Computed values

Q: What does HSE06 give for the Zr-N pair (Zr_Hf–Nᵢ) in monoclinic HfO₂ (charge +2, spin 1/2, about C1 symmetry, nucleus: Hf with 7 O at 2.03 to 2.26 Å and 1 N at 2.93 Å, 2.93 Å from the atom with the most spin) (remark: the isotropic part lacks core polarization)?
A: The smallest-magnitude principal value of the ¹⁷⁷Hf hyperfine tensor is 19.0 MHz, the intermediate-magnitude principal value of the ¹⁷⁷Hf hyperfine tensor is 19.3 MHz and the hafnium-177 hyperfine interaction tensor eigenvalue farthest from zero is 24.1 MHz.